r2SCAN meta-GGA predicts that BiAgCs₂Cl₆ double perovskite (space group Fm3̄m, #225) has a hole mass (harmonic mean over directions) of 0.437 m_e.